DFT results

| compound | symmetry | case | theory | remark | result |
|---|---|---|---|---|---|
| amorphous In-Ga-Zn oxide (In:Ga:Zn = 5:1:6) | - | O atom (bonded to 2 In and 2 Zn at 1.97 to 2.15 Å), defect-free, quenched sample 2 | LAK on r2SCAN geometries | such values missed their lab check; a learned potential made the glass; the sign means little, as η is near 1 | ¹⁷O C_Q -2.02 MHz |
| amorphous InGaZnO4 with 6.9 OH per nm² | - | etch step *Ga + *OH + HF(g) + HF(g) → *Ga-F + HF(g) + H2O(g) (HF turning OH into H2O, with a second HF as the proton's relay, with its F going to Ga), 1.16 nm² cell | r2SCAN+rVV10 | one patch of a glass that a learned potential made; the saddle covers only a later part of the step; the surface is metastable, as it has a lower form | atomic charge of the reacting O atom at the transition state from Bader analysis -1.27 e; atomic charge of the reacting Ga atom at the transition state from Bader analysis 1.97 e |
| the gas-phase dissociative ionization e⁻ + Si(NH2)(NMe2)2 → Si(NH2)(NMe2) + NMe2⁺ + 2 e⁻ | - | - | PBE0-D3(BJ)//ωB97X-D3(BJ) | not checked against measurements; a ground state's spin is unsure; the ion is taken intact, though it has a lower isomer | Eth (thermochemical, 0 K) 10.57 eV |
| Cu | Fm-3m | free-standing 0.63 nm diameter [110] nanowire, 7 atoms per repeat, 300 K, current along the wire, by projection on atomic spheres | r2SCAN meta-GGA | - | fraction of the ballistic conductance carried by undercoordinated atoms 85.0 % |
| zinc-blende AlP | F-43m | interstitial O, charge -2, no free-carrier scattering | r2SCAN + T-matrix and Boltzmann transport | this method missed its lab check on dopants that give free carriers; the defect's scattering is probably a little low | defect concentration giving ΔκL/κL,0 = −10% at 300 K 6.2e+18 cm⁻³; defect concentration giving ΔκL/κL,0 = −50% at 300 K 8.2e+19 cm⁻³ |
| non-polar orthorhombic (Pbcn) HfO2 with Mg on 3.12% of the cation sites and compensating vacancies on 1.56% of the O sites | - | clamped to the polar phase's (001) plane at 0% biaxial strain, in its own lowest orientation, one quasi-random Hf31MgO63 cell | r2SCAN+rVV10 | - | volume per cation 36.58 Å^3; mean biaxial stress (tension positive) 4.1 GPa |
| β-Si3N4(0001) with NH2 and NH coverages of 6.0 and 6.0 nm⁻² | - | band of the rock of CH3 bonded to Si (the 3rd highest in wavenumber of 3 such; 2 modes per cell) at the reacting site after the step N-H* + SiMe3Cl → N-SiMe2Cl* + CH4, 1.5 nm² per periodic cell | rev-vdW-DF2 | not checked against measurements; the product may have lower forms | infrared intensity I⊥ (per cell, field perpendicular to the surface plane) 7.6 km/mol |
| gas-phase dissociative electron attachment e⁻ + Hf(NMe2)3(OH) → Hf(NMe2)3 + OH⁻ | - | - | PBE0-D3(BJ)//ωB97X-D3(BJ) | not checked against measurements | Eth (thermochemical, 0 K) 4.02 eV |
| W | Im-3m | off-center H_W | RPBE | not checked against measurements | formation energy above that of the most favorable H site 1.94 eV |
| hydrogen interstitial defect in amorphous In-Ga-Zn oxide of metal composition In:Ga:Zn = 3:1:2 | - | site mean | HSE06 (relaxed in HSE06) + transition-state theory with r2SCAN prefactors | a learned potential made the glass; not checked against measurements; in r2SCAN it would probably ionise first at some sites | lg(k/s⁻¹) for the lowest-barrier H jump from metal to metal at 100 °C in charge state -1 2.1; lg(k/s⁻¹) for the lowest-barrier H jump from metal to metal at 250 °C in charge state -1 5.2; lg(k/s⁻¹) for the lowest-barrier H jump from metal to metal at 400 °C in charge state -1 7.0 |
| gas-phase ion-pair formation e⁻ + MeCpH → C6H7⁺ (SMILES [CH2]C1=CC=CC1) + H⁻ + e⁻ | - | parent molecule: 1-methylcyclopentadiene | B2GP-PLYP-D3(BJ)//ωB97X-D3(BJ) | not checked against measurements | Eth (thermochemical, 0 K) 9.73 eV |
| methylated amorphous SiO2 (a model of SiOCH), with 2.8 Si-CH3 and 1.4 OH per nm² | - | (2,4-dimethylpentadienyl)(ethylcyclopentadienyl)ruthenium adsorbed, 1.45 nm² cell, gas at 10 Pa | transition-state theory on ωB97M-V//r2SCAN+rVV10 | not checked against measurements; one patch of a glass that a learned potential made; the slab may have a lower form | log10 θ_mol,eq (fractional, non-reactive) at 250 °C -4.8 |